## Sr2MgB2S6 (No. 12), (100) surface plane, 14.5 Å thin film
PBE results
ionization potential: 4.02 eV

## β-BiF3, (010) surface plane, 3.6 Å thin film
PBE+D3 results
ionization potential: 8.49 eV

## Janus PtSSe (No. 156), sheet, 3L
r2SCAN results
remark: doubtful
ionization potential: 5.83 eV

## ordered RbCl0.5I0.5 (No. 123), (110) surface plane, 8.8 Å thin film
r2SCAN results
ionization potential: 5.48 eV

## epsilon-InSe, sheet, 1 monolayer
HSE06@PBE results
ionization potential: 6.45 eV

## ordered ZnS0.5Te0.5 (No. 156), (11-20) surface plane, 6.1 Å thin film
PBEsol results
ionization potential: 5.63 eV

## ZnSiO3 (No. 12), (100) surface plane, 17.6 Å thin film
PBEsol+D3(BJ) results
ionization potential: 6.32 eV

## ordered CsBr0.5I0.5 (No. 123), (110) surface plane, 9.3 Å thin film
PBE results
ionization potential: 5.00 eV

## vacancy-ordered double perovskite Cs2SnCl6, (111) surface plane, 6.2 Å thin film
PBE results
ionization potential: 6.84 eV

## ordered Hf0.5Zr0.5O2 (No. 7), (010) surface plane, 5.3 Å thin film
PBE results
ionization potential: 7.18 eV

## ordered Sn0.5Ge0.5Se0.5Te0.5 (No. 99), (110) surface plane, 11.8 Å thin film
HSE06@PBE results
ionization potential: 4.41 eV

## AlAs, (110) film, roughly 14 Å in thickness, outermost As sites occupied by P
revTPSS results
ionization potential: 5.41 eV

## HfSSe, sheet
HSE06@PBE results
ionization potential: 6.15 eV

## rock-salt LiH, (110) surface plane, 7.0 Å thin film
rSCAN results
ionization potential: 4.39 eV

## ordered InSe0.5S0.5 (No. 160), sheet, 4L
PBE+D3(BJ) results
remark: doubtful
ionization potential: 5.93 eV

## B2NP (No. 160), (11-20) surface plane, 10.2 Å thin film
MS2 results
ionization potential: 4.99 eV

## Y2O3, (0001) film, approximately 10 Å thick
RPBE results
ionization potential: 3.40 eV

## ordered Hg0.5Cd0.5S0.5Te0.5 (No. 160), (11-20) surface plane, 6.7 Å thin film
PBE results
ionization potential: 5.39 eV

## SiGe (R-3m), (10-10) surface, 5.7 Å film, hydrogen-capped
r2SCAN results
ionization potential: 5.12 eV

## ilmenite NaNbO3, (10-11) surface plane, 8.9 Å thin film
PBE results
ionization potential: 6.41 eV

## Ga2NAs (No. 160), (11-20) surface plane, 3.6 Å thin film
PBE results
ionization potential: 4.38 eV

## Cd3Hg2SeTe4 (I-4m2), (100) surface, 7.0 Å film
PBE results
ionization potential: 5.12 eV

## MgV2O6 (No. 12), (110) surface plane, 12.7 Å thin film
LDA results
ionization potential: 7.61 eV

## PbSiCTe (R3m), sheet, 2 layers
RPBE results
remark: doubtful
ionization potential: 4.20 eV

## ordered ZnS0.6Se0.4 (No. 160), (11-20) surface plane, 7.7 Å thin film
PBEsol results
ionization potential: 5.98 eV

## ScCu2AlO4 (P-3m1), (11-20) surface, 7.5 Å film
AM05 results
ionization potential: 4.14 eV

## K2CdSiSe4 (No. 82), (100) surface plane, 3.8 Å thin film
PBE results
ionization potential: 5.14 eV

## YScN2 (P4/mmm), (110) surface, 14.2 Å film
PBE results
ionization potential: 3.21 eV

## ordered BiSbS1.5Te1.5, neutral Te vacancy (V_Te) (site 1 of 3) in a sheet, periodic cell with 20 atoms
optB88-vdW results
remark: doubtful
ionization potential: 5.86 eV

## Na3As-type Rb3Sb, (0001) surface plane, 22.3 Å thin film
PBEsol results
ionization potential: 2.12 eV
lab value: Rb3Sb (P63/mmc): ionisation energy 2.2 eV (film, effective photoemission threshold of photocathode)

## AlN, (10-10) film, about 8 Å thick
PBE results
ionization potential: 5.64 eV

## ordered In0.5Ga0.5Te (No. 166), (11-20) surface plane, 8.6 Å thin film
PBEsol results
ionization potential: 5.01 eV